Crystal; Symmetry; System; Theory; Remark; Result; lab value
SnMgO2; P4mm; -; DFT-LDA; -; computed band gap 1.44 eV; -
ferroelectric LiTaO3; -; +1.2% isotropic strain within the (0001) plane; GLLB-SC; -; computed smallest valence-to-conduction band gap at the same k-point 6.241 eV; unstrained LiTaO3 (R3c): smallest direct gap 4.9 eV (298 K)
AlTaSe4; P-6m2; -; PBE+D3(BJ); -; volume 20.8 Å^3/atom; -
SnSiO4; R-3m; at 4 GPa; DFT (PBEsol); -; computed band gap 3.12 eV; -
Fe5Pd; P-3m1; -; revTPSS; doubtful: it includes the strain energy of another functional's geometry; enthalpy of formation 0.14 eV per atom; -
Ga4AlAsPSb3; Cm; -; PET-MAD-S 1.6+D3(BJ) (machine-learned potential); -; volume 25.4 Å^3/atom; -
WS3; P4/nmm; -; optB88-vdW; -; volume 29.4 Å^3/atom; -
TiNiSi2; P4/mmm; ε_biax = +3% in the (001) plane, all other strains zero; PET-OMat-S (machine-learned potential); -; softest optical mode frequency at q = 0 (negative if unstable) 40.83 cm-1; -